Formula, Symmetry, Functional, Theoretical minimum vertical band gap [eV]
TiSi3O8, P3, HSE06 hybrid DFT, 6.194
LiCaInF6, P-31c, HSE06@PBE, 7.761